W3MoO12 [I4mm], +0.8% uniaxial strain along [001]; MS2; CBM effective mass: 0.24 m_e
Ga3Al2BN6 [Cm, No. 8], under an applied pressure of 2 GPa; DFT-LDA; CBM effective mass: 0.30 m_e
ordered Hg0.25Zn0.75S [Cm, No. 8]; DFT-LDA; CBM effective mass: 0.12 m_e
PF5 [P63/mmc, No. 194]; r²SCAN; CBM effective mass: 0.68 m_e
CaMgCd2Cl8 [P2/m, No. 10], strained +3.38% in shear between [010] and [100]; r2SCAN+D3(BJ); CBM effective mass: 0.49 m_e
NaInRe2O8 [I-4, No. 82]; r²SCAN (remark: doubtful); CBM effective mass: 2.37 m_e
otavite (CdCO3); GGA-PBE; CBM effective mass: 0.56 m_e
Na3AsS4 [P-421c]; GGA-PBE; CBM effective mass: 0.64 m_e
LuScB2S6 [R-3]; GGA-PBEsol; CBM effective mass: 0.92 m_e
pyrite-type CdSe2, +2% (001) biaxial strain; GGA-PBE; CBM effective mass: 0.43 m_e
Sr2GaSbO6 [Fm-3m]; GLLB-SC; CBM effective mass: 0.25 m_e
Cd2ZnSeTe2 [Imm2, No. 44], +2% (100) biaxial strain; GGA-PBE (remark: doubtful: the gap is so narrow that the bands may be inverted); CBM effective mass: 0.04 m_e